Relaxed structures from a DFT study of W on C's site at the 30° Shockley partial in C (Fd-3m)

They can include metastable forms and reference structures, such as a clean host or a free molecule. Learned potentials proposed many of the starting structures, and made any amorphous part.

The defect in the dipole's cell (C575W, net moment 2 μB), relaxed in r2SCAN:
576
Lattice="13.4648 -12.3769 0.6472 12.7765 12.3769 -0.4994 0 0 10.0687" pbc="T T T"
C 7.864 4.338 -0.151
C 7.865 5.891 -0.163
C 10.815 3.849 -0.055
C 16.618 4.387 -0.079
C 12.259 5.908 -0.051
C 16.61 5.916 -0.088
C 9.335 6.422 -0.101
C 18.055 6.433 -0.131
C 9.351 7.978 -0.081
C 9.403 1.778 -0.024
C 13.772 1.802 0.008
C 10.848 2.307 -0.017
C 15.207 2.325 -0.015
C 15.179 3.863 -0.046
C 12.268 4.367 -0.044
C 13.713 6.422 -0.048
C 13.725 7.961 -0.031
C 10.832 8.484 -0.03
C 15.174 8.471 -0.042
C 10.898 10.031 0.034
C 15.2 10.01 -0.004
C 12.354 10.545 0.049
C 8.116 -0.295 0.132
C 12.393 -0.262 0.082
C 9.507 0.234 0.075
C 8.141 -1.855 0.204
C 16.793 -1.79 0.181
C 18.374 -4.37 0.31
C 6.736 -3.942 0.31
C 6.736 -2.456 0.302
C 5.281 -4.429 0.373
C 19.853 -3.848 0.386
C 19.844 -2.259 0.391
C 3.855 -1.861 0.469
C 21.402 -1.758 0.62
C 3.888 -0.284 0.562
C 2.508 0.25 0.626
C 2.63 1.813 0.743
C 25.891 -0.261 0.772
C 24.475 0.273 0.808
C 4.13 2.313 0.805
C 21.515 -0.207 0.873
C 4.161 3.859 0.865
C 21.671 2.397 0.994
C 21.682 3.917 1.008
C 5.644 4.351 0.98
C 20.232 1.91 1.111
C 8.61 3.832 1.143
C 18.787 4.415 1.107
C 18.782 5.933 1.104
C 7.124 6.434 1.05
C 6.027 -0.439 1.201
C 7.184 1.739 1.156
C 15.943 1.817 1.244
C 8.64 2.287 1.189
C 17.37 2.353 1.199
C 13.002 3.854 1.224
C 17.348 3.886 1.168
C 10.073 4.36 1.182
C 14.448 4.373 1.213
C 10.066 5.909 1.174
C 14.439 5.909 1.205
C 11.531 6.422 1.205
C 15.886 6.425 1.184
C 11.545 7.966 1.226
C 15.892 7.955 1.195
C 13.009 8.479 1.241
C 14.567 -0.254 1.329
C 18.889 -0.198 1.312
C 11.654 0.251 1.331
C 15.998 0.273 1.301
C 11.592 1.794 1.265
C 13.033 2.314 1.256
C 13.052 10.023 1.287
C 14.503 10.537 1.285
C 11.756 -10.536 1.388
C 13.211 -10.025 1.389
C 13.24 -8.483 1.43
C 14.702 -7.975 1.447
C 11.784 -4.376 1.45
C 13.227 -3.86 1.44
C 13.187 -2.318 1.407
C 10.284 -1.817 1.415
C 14.622 -1.8 1.399
C 10.225 -0.274 1.358
C 7.347 0.199 1.351
C 10.351 -7.955 1.47
C 10.353 -6.425 1.479
C 14.71 -6.432 1.465
C 11.799 -5.912 1.459
C 16.173 -5.922 1.496
C 16.161 -4.374 1.485
C 8.885 -3.883 1.494
C 17.624 -3.853 1.526
C 8.859 -2.346 1.462
C 17.585 -2.303 1.479
C 6.011 -1.911 1.549
C 19.057 -1.755 1.529
C 20.215 0.438 1.461
C 19.118 -6.459 1.622
C 7.456 -5.934 1.558
C 7.45 -4.416 1.554
C 20.596 -4.373 1.691
C 4.559 -3.916 1.657
C 4.576 -2.394 1.672
C 22.082 -3.87 1.807
C 4.74 0.211 1.794
C 22.121 -2.319 1.872
C 23.629 -1.818 1.934
C 1.79 -0.271 1.868
C 0.373 0.26 1.904
C 23.746 -0.251 2.046
C 22.361 0.282 2.107
C 4.866 1.762 2.059
C 22.392 1.86 2.197
C 6.386 2.242 2.304
C 6.385 3.817 2.287
C 20.959 4.429 2.29
C 7.858 5.912 2.344
C 19.503 2.456 2.357
C 19.502 3.942 2.35
C 7.86 4.346 2.359
C 16.62 4.391 2.436
C 16.611 5.919 2.428
C 9.33 6.428 2.413
C 18.057 6.434 2.387
C 9.341 7.984 2.435
C 18.115 0.298 2.521
C 9.394 1.775 2.496
C 13.773 1.803 2.524
C 18.091 1.86 2.451
C 10.845 2.305 2.501
C 15.208 2.326 2.5
C 10.813 3.848 2.461
C 15.18 3.865 2.469
C 12.267 4.366 2.473
C 12.259 5.907 2.466
C 13.714 6.422 2.469
C 13.727 7.962 2.485
C 10.82 8.488 2.484
C 15.18 8.474 2.474
C 10.861 10.033 2.537
C 15.215 10.015 2.51
C 13.916 -10.549 2.633
C 12.398 -0.261 2.597
C 16.72 -0.237 2.58
C 9.468 0.235 2.605
C 13.828 0.26 2.576
C 12.335 10.547 2.559
C 11.051 -10.011 2.673
C 15.388 -10.036 2.656
C 11.071 -8.473 2.708
C 15.424 -8.494 2.706
C 12.521 -7.965 2.699
C 12.526 -6.426 2.713
C 13.979 -5.915 2.717
C 9.615 -4.387 2.741
C 13.965 -4.374 2.707
C 11.053 -3.865 2.708
C 15.416 -3.859 2.719
C 11.019 -2.326 2.675
C 15.373 -2.314 2.677
C 8.118 -1.837 2.726
C 12.449 -1.805 2.651
C 16.82 -1.787 2.681
C 8.024 -0.304 2.66
C 16.898 -7.992 2.755
C 8.183 -6.434 2.793
C 16.909 -6.44 2.773
C 9.627 -5.917 2.751
C 18.381 -5.93 2.841
C 18.376 -4.365 2.823
C 6.717 -3.899 2.832
C 6.702 -2.355 2.823
C 5.279 -4.419 2.891
C 19.854 -3.836 2.893
C 19.852 -2.262 2.857
C 3.892 -1.86 2.983
C 21.401 -1.776 3.118
C 3.993 -0.303 3.065
C 2.556 0.245 3.124
C 20.268 0.435 3.168
C 25.874 -0.261 3.295
C 21.583 -0.22 3.323
C 24.453 0.27 3.331
C 2.642 1.809 3.254
C 4.135 2.306 3.317
C 4.163 3.856 3.378
C 20.255 1.907 3.534
C 21.678 2.4 3.489
C 21.686 3.919 3.518
C 5.644 4.35 3.493
C 18.786 4.418 3.633
C 18.782 5.935 3.628
C 7.121 6.436 3.563
C 18.956 -0.189 3.743
C 7.161 1.732 3.681
C 8.633 2.281 3.705
C 17.366 2.361 3.71
C 8.607 3.827 3.655
C 13.003 3.855 3.74
C 17.346 3.89 3.685
C 10.071 4.358 3.697
C 14.448 4.373 3.729
C 10.065 5.908 3.687
C 14.439 5.909 3.722
C 11.53 6.422 3.718
C 15.885 6.424 3.701
C 11.545 7.966 3.738
C 15.89 7.953 3.713
C 14.562 -0.252 3.848
C 11.658 0.251 3.84
C 15.988 0.274 3.82
C 11.593 1.794 3.78
C 15.939 1.82 3.762
C 13.034 2.314 3.772
C 13.009 8.479 3.753
C 13.051 10.023 3.793
C 14.506 10.537 3.792
C 11.749 -10.539 3.907
C 13.207 -10.026 3.907
C 13.239 -8.484 3.947
C 13.186 -2.318 3.919
C 10.286 -1.817 3.928
C 14.621 -1.799 3.908
C 10.232 -0.273 3.866
C 7.271 0.197 3.935
C 10.352 -7.954 3.985
C 14.701 -7.975 3.964
C 10.354 -6.424 3.996
C 14.71 -6.431 3.981
C 11.799 -5.912 3.976
C 16.174 -5.92 4.012
C 11.784 -4.375 3.967
C 16.161 -4.371 3.999
C 8.886 -3.883 4.006
C 13.227 -3.86 3.955
C 17.625 -3.847 4.035
C 8.861 -2.346 3.974
C 17.585 -2.292 3.974
C 19.065 -1.736 3.97
C 19.117 -6.459 4.136
C 7.456 -5.934 4.067
C 7.451 -4.416 4.062
C 20.59 -4.366 4.207
C 4.555 -3.92 4.179
C 4.566 -2.401 4.208
C 5.985 -1.907 4.16
C 22.075 -3.866 4.332
C 22.109 -2.313 4.394
C 1.801 -0.273 4.37
C 4.66 0.216 4.377
C 0.382 0.259 4.407
C 23.612 -1.813 4.452
C 5.971 -0.436 4.524
C 23.698 -0.247 4.577
C 22.256 0.303 4.633
C 4.844 1.77 4.588
C 22.357 1.86 4.714
C 6.378 2.252 4.823
C 6.382 3.816 4.803
C 20.961 4.421 4.805
C 7.865 5.887 4.849
C 18.103 1.861 4.947
C 19.534 2.359 4.868
C 19.521 3.901 4.863
C 7.863 4.337 4.868
C 16.61 5.917 4.946
C 9.333 6.421 4.927
C 18.055 6.434 4.904
C 18.182 0.352 4.998
C 9.403 1.778 5.01
C 13.771 1.803 5.042
C 10.848 2.307 5.016
C 15.206 2.326 5.017
C 10.814 3.849 4.978
C 15.178 3.864 4.987
C 12.268 4.367 4.99
C 16.618 4.389 4.954
C 12.259 5.908 4.982
C 13.713 6.422 4.986
C 9.348 7.979 4.95
C 13.724 7.961 5.001
C 10.828 8.486 4.996
C 15.174 8.471 4.991
C 10.889 10.032 5.039
C 15.199 10.01 5.028
C 13.92 -10.55 5.145
C 12.393 -0.261 5.115
C 16.744 -0.228 5.073
C 9.507 0.234 5.109
C 13.823 0.259 5.094
C 12.35 10.546 5.063
C 11.038 -10.015 5.19
C 15.39 -10.039 5.17
C 11.066 -8.475 5.225
C 15.424 -8.496 5.22
C 12.519 -7.967 5.216
C 12.525 -6.427 5.23
C 13.979 -5.916 5.234
C 13.965 -4.374 5.223
C 11.052 -3.865 5.226
C 15.416 -3.857 5.232
C 11.018 -2.325 5.193
C 15.362 -2.31 5.178
C 8.141 -1.855 5.239
C 12.451 -1.805 5.168
C 16.791 -1.783 5.172
C 8.116 -0.295 5.167
C 16.898 -7.995 5.27
C 8.181 -6.433 5.309
C 16.907 -6.442 5.289
C 9.626 -5.917 5.268
C 9.613 -4.385 5.258
C 18.37 -4.367 5.337
C 6.737 -3.942 5.345
C 6.736 -2.456 5.337
C 19.797 -2.227 5.323
C 18.378 -5.935 5.356
C 5.281 -4.429 5.408
C 19.832 -3.837 5.406
C 3.855 -1.861 5.503
C 3.887 -0.284 5.595
C 21.385 -1.747 5.657
C 2.507 0.249 5.659
C 25.889 -0.261 5.796
C 24.473 0.273 5.832
C 2.629 1.811 5.776
C 4.128 2.31 5.838
C 21.51 -0.204 5.906
C 4.157 3.853 5.897
C 21.669 2.4 6.022
C 21.682 3.919 6.039
C 5.641 4.344 6.01
C 20.231 1.912 6.145
C 18.787 4.415 6.141
C 18.782 5.933 6.139
C 7.137 6.393 6.059
C 6.027 -0.439 6.236
C 7.183 1.739 6.189
C 8.64 2.288 6.221
C 17.369 2.354 6.226
C 8.611 3.832 6.173
C 17.348 3.885 6.2
C 10.073 4.36 6.214
C 14.448 4.372 6.247
C 10.067 5.907 6.205
C 14.439 5.909 6.239
C 11.531 6.423 6.236
C 15.886 6.424 6.219
C 15.892 7.955 6.229
C 18.877 -1.615 6.303
C 18.838 -0.134 6.268
C 15.996 0.276 6.329
C 11.592 1.794 6.299
C 15.942 1.818 6.276
C 13.034 2.314 6.29
C 13.003 3.854 6.258
C 11.547 7.968 6.256
C 13.009 8.479 6.271
C 13.049 10.023 6.314
C 14.501 10.536 6.315
C 11.755 -10.536 6.417
C 13.21 -10.026 6.42
C 13.192 -2.317 6.438
C 14.629 -1.797 6.425
C 10.225 -0.274 6.393
C 14.568 -0.252 6.36
C 7.347 0.199 6.385
C 11.655 0.251 6.365
C 13.24 -8.484 6.463
C 10.351 -7.955 6.503
C 14.7 -7.977 6.48
C 10.353 -6.425 6.513
C 14.709 -6.432 6.497
C 11.8 -5.912 6.493
C 16.171 -5.926 6.528
C 11.786 -4.375 6.484
C 16.161 -4.372 6.517
C 8.885 -3.882 6.529
C 13.23 -3.859 6.473
C 17.623 -3.851 6.55
C 8.86 -2.346 6.497
C 17.533 -2.277 6.459
C 10.285 -1.817 6.45
C 20.207 0.435 6.48
C 19.113 -6.475 6.65
C 7.456 -5.934 6.592
C 7.45 -4.416 6.589
C 6.01 -1.911 6.584
C 20.604 -4.446 6.718
C 4.559 -3.917 6.691
C 4.575 -2.394 6.706
C 4.739 0.21 6.829
C 22.1 -3.882 6.854
C 22.204 -2.309 6.914
C 23.673 -1.815 6.943
C 1.789 -0.272 6.899
C 0.372 0.259 6.936
C 23.761 -0.242 7.07
C 22.382 0.318 7.13
C 4.865 1.76 7.094
C 22.4 1.876 7.222
C 6.386 2.241 7.338
C 6.385 3.813 7.322
C 20.959 4.427 7.324
C 19.503 2.452 7.393
C 19.503 3.939 7.386
C 7.864 4.339 7.394
C 7.866 5.894 7.381
C 9.335 6.421 7.449
C 18.057 6.433 7.421
C 18.103 0.312 7.548
C 9.394 1.777 7.53
C 18.088 1.862 7.488
C 10.845 2.305 7.535
C 15.21 2.324 7.535
C 10.813 3.848 7.496
C 15.181 3.863 7.505
C 12.267 4.366 7.507
C 16.621 4.386 7.472
C 12.259 5.908 7.5
C 16.612 5.916 7.464
C 13.714 6.422 7.503
C 9.355 7.976 7.473
C 13.726 7.963 7.519
C 10.831 8.486 7.519
C 15.179 8.474 7.508
C 15.212 10.014 7.544
C 12.4 -0.261 7.632
C 16.715 -0.231 7.614
C 9.468 0.237 7.64
C 13.831 0.259 7.611
C 13.775 1.802 7.559
C 10.886 10.033 7.574
C 12.345 10.546 7.593
C 13.915 -10.552 7.666
C 11.056 -10.004 7.704
C 15.385 -10.04 7.69
C 11.074 -8.469 7.741
C 15.419 -8.501 7.74
C 12.522 -7.963 7.733
C 12.527 -6.425 7.747
C 13.967 -4.373 7.742
C 11.055 -3.865 7.742
C 11.022 -2.326 7.71
C 15.375 -2.311 7.712
C 12.455 -1.805 7.686
C 16.811 -1.777 7.712
C 8.024 -0.304 7.695
C 16.889 -8.005 7.789
C 16.896 -6.463 7.807
C 8.183 -6.435 7.827
C 9.627 -5.917 7.785
C 13.98 -5.915 7.751
C 9.616 -4.387 7.775
C 15.42 -3.857 7.754
W 19.963 -2.226 7.785
C 8.119 -1.837 7.761
C 18.352 -5.971 7.874
C 5.279 -4.42 7.926
C 18.356 -4.431 7.866
C 6.717 -3.899 7.866
C 6.702 -2.355 7.858
C 19.848 -4.121 7.955
C 3.89 -1.86 8.017
C 3.992 -0.304 8.1
C 21.731 -1.656 8.235
C 2.554 0.244 8.159
C 20.284 0.416 8.204
C 25.88 -0.261 8.329
C 2.64 1.807 8.289
C 21.671 -0.163 8.375
C 24.464 0.273 8.366
C 4.134 2.303 8.352
C 4.161 3.85 8.413
C 21.682 2.402 8.525
C 5.643 4.342 8.532
C 20.258 1.9 8.568
C 21.687 3.919 8.553
C 7.138 6.399 8.625
C 7.161 1.732 8.717
C 8.633 2.282 8.742
C 8.607 3.829 8.695
C 17.348 3.884 8.725
C 10.072 4.357 8.734
C 18.787 4.415 8.669
C 10.067 5.906 8.725
C 18.782 5.933 8.663
C 15.885 6.423 8.736
C 15.89 7.953 8.748
C 18.933 -0.183 8.806
C 11.594 1.794 8.815
C 15.942 1.817 8.801
C 13.035 2.314 8.807
C 17.369 2.351 8.755
C 13.003 3.854 8.775
C 14.448 4.372 8.764
C 14.439 5.909 8.756
C 11.532 6.421 8.755
C 11.549 7.966 8.776
C 13.011 8.479 8.79
C 13.052 10.022 8.833
C 14.505 10.537 8.83
C 11.752 -10.536 8.941
C 13.208 -10.025 8.942
C 14.628 -1.798 8.95
C 10.232 -0.273 8.9
C 14.566 -0.253 8.888
C 11.659 0.251 8.874
C 15.992 0.272 8.862
C 13.239 -8.483 8.982
C 10.354 -7.954 9.02
C 14.699 -7.977 8.999
C 10.354 -6.424 9.03
C 14.708 -6.433 9.017
C 11.8 -5.912 9.011
C 16.169 -5.928 9.048
C 11.786 -4.375 9.001
C 16.16 -4.377 9.038
C 8.886 -3.883 9.04
C 13.23 -3.859 8.991
C 8.861 -2.346 9.008
C 13.191 -2.318 8.957
C 10.287 -1.817 8.962
C 7.271 0.198 8.97
C 7.456 -5.935 9.102
C 7.451 -4.417 9.096
C 17.621 -3.863 9.082
C 17.548 -2.297 9.055
C 19.115 -6.477 9.178
C 4.555 -3.92 9.213
C 4.565 -2.401 9.243
C 5.985 -1.907 9.194
C 18.928 -1.692 9.231
C 20.605 -4.433 9.267
C 22.096 -3.873 9.366
C 1.801 -0.273 9.407
C 4.66 0.216 9.413
C 0.383 0.259 9.445
C 22.206 -2.299 9.471
C 23.668 -1.817 9.526
C 5.971 -0.436 9.559
C 23.72 -0.24 9.626
C 4.844 1.77 9.623
C 22.287 0.334 9.682
C 22.368 1.873 9.758
C 6.383 3.815 9.843
C 20.962 4.419 9.841
C 6.379 2.251 9.861
C 19.536 2.352 9.907
C 19.522 3.897 9.898
C 18.109 1.847 10.008
C 16.75 -0.238 10.126
C 13.824 0.258 10.13
C 18.194 0.324 10.078
C 13.92 -10.55 10.181
C 11.044 -10.008 10.228
C 15.39 -10.039 10.205
C 11.018 -2.325 10.227
C 15.363 -2.313 10.24
C 12.451 -1.805 10.204
C 11.069 -8.472 10.261
C 15.424 -8.496 10.256
C 12.52 -7.965 10.251
C 16.898 -7.996 10.306
C 8.181 -6.434 10.344
C 12.526 -6.426 10.265
C 16.907 -6.444 10.325
C 9.626 -5.917 10.302
C 13.978 -5.916 10.269
C 9.613 -4.386 10.292
C 13.965 -4.374 10.26
C 11.052 -3.865 10.26
C 15.415 -3.86 10.274
C 18.38 -5.936 10.395
